native oxide of tungsten, modeled as amorphous WO3 with 4.1 OH per nm², reaction [C4H12NSi]H* + HfCl4 → [C4H12NSi]HfCl3* + HCl at a full inhibitor layer of bis(dimethylamino)dimethylsilane (bound by SiMe2(NMe2)2 + 2 H* → SiC4H13N* + C2H7N; 2.0 per nm²), at a gas pressure of 10 Pa, in a 1.46 nm² simulation cell by transition-state theory on optB88-vdW//r²SCAN+rVV10 (remark: not checked against measurements; a product has no bond to the surface, and might desorb; from a constrained structure, not a true saddle; one patch of a glass that a learned potential made; other bonds change too; the products lie above the transition state; the reference layer relaxed to a lower form; with estimated vibrations) => log10 of the net turnover frequency in s⁻¹ at 150 °C, neglecting competing reactions -3.3, log10 of the net turnover frequency in s⁻¹ at 250 °C, neglecting competing reactions -0.4, log10 of the net turnover frequency in s⁻¹ at 350 °C, neglecting competing reactions 0.0
clean Ru(0001), reaction [C4H10O3P]H* + MoO2Cl2 → [C4H10O3P]MoOCl2(OH)* at a full inhibitor layer of butylphosphonic acid (bound by BuPO3H2 → PC4H10O3* + ½ H2; 5.7 per nm²), at a gas pressure of 10 Pa, in a 1.57 nm² simulation cell by transition-state theory on rev-vdW-DF2//r²SCAN+rVV10 (remark: not checked against measurements; a chelated product may be lower; a product has no bond to the surface, and might desorb; an inhibitor lifts off the surface, over an unknown barrier; an unconfirmed saddle; its electronic state is in doubt; the adsorbed precursor is ionized, so this holds only at about one per cell; the product can fall back, so it assumes a further step that takes 1 s; the reference layer relaxed to a lower form; with estimated vibrations) => log10 of the net turnover frequency in s⁻¹ at 250 °C, neglecting competing reactions -14.7, log10 of the net turnover frequency in s⁻¹ at 400 °C, neglecting competing reactions -14.4, log10 of the net turnover frequency in s⁻¹ at 550 °C, neglecting competing reactions -14.3
bare TiN(100), reaction benzotriazole → C6H5N3* (with its ring open), 1.16 nm² cell, gas at 10 Pa by transition-state theory on r²SCAN+rVV10 (remark: this method missed its lab check on sticking probabilities; the product can fall back, so it assumes a further step that takes 1 s) => log10 of the net turnover frequency in s⁻¹ at 150 °C, neglecting competing reactions 4.4, log10 of the net turnover frequency in s⁻¹ at 250 °C, neglecting competing reactions 4.3, log10 of the net turnover frequency in s⁻¹ at 350 °C, neglecting competing reactions 3.6, log10 of the net turnover frequency in s⁻¹ at 450 °C, neglecting competing reactions 1.3
amorphous Ta2O5 with 4.7 OH per nm², reaction MoCl5 → MoCl4* + Cl* at a full inhibitor layer of butylphosphonic acid (bound by BuPO3H2 + OH* → PC4H10O3* + H2O; 4.7 per nm²), 1.27 nm² cell, gas at 10 Pa by transition-state theory on optB88-vdW//r²SCAN+rVV10 (remark: not checked against measurements; from a constrained structure, not a true saddle; one patch of a glass that a learned potential made; the final products' energy is unknown; the slab has a lower form; with estimated vibrations) => log10 of the net turnover frequency in s⁻¹ at 250 °C, neglecting competing reactions -47.2, log10 of the net turnover frequency in s⁻¹ at 400 °C, neglecting competing reactions -36.7, log10 of the net turnover frequency in s⁻¹ at 550 °C, neglecting competing reactions -30.0